GaSiAsO5 [P21]
functional: r²SCAN+rVV10
mass density: 4.01 g/cm3
decomposition energy ΔE_d (compound minus competing phases): 30 meV per atom
energy of cohesion: 5.34 eV/atom

SrLa2Te4 [#122]
functional: r2SCAN meta-GGA
V/N: 33.7 A^3/atom

MnFeSe2 [#122]
functional: HSE06 hybrid DFT
calculated E_g^dir: 2.97 eV
mass density: 4.50 g/cm3
decomposition energy ΔE_d (compound minus competing phases): -49 meV per atom

LiBeGe14Bi(100) surface [#216]
functional: r2SCAN meta-GGA
surface energy γ: 0.86 J/m2

HfZrSn2O6 [#7]
functional: r²SCAN+rVV10
mass density: 6.69 g/cm3
decomposition energy ΔE_d (compound minus competing phases): 55 meV per atom
energy of cohesion: 6.50 eV/atom

Cu4VO4 [#71]
functional: HSE06 hybrid DFT
calculated bandgap energy: 1.70 eV

LiFeS2 [R3m]
functional: r²SCANh
largest atomic magnetic moment: 3.63 μ_B
volume magnetization μ_0M: 0.00 T
energy gain of the FM state over the most stable alternative spin configuration: -183 meV per magnetic atom

Sc2In2N3 [#156]
functional: r2SCAN meta-GGA
V/N: 16.5 A^3/atom